Simulation summary

At the r2SCAN with HSE06's shift level, a-In19.4Sn17.2O63.4 (remark: a learned potential made the glass) shows a refractive index at 633 nm of 2.110.
At the r2SCAN with HSE06's shift level, a-Pb19.7Ga17.1Te6O57.3 (remark: a learned potential made the glass) shows a refractive index at 633 nm of 2.173.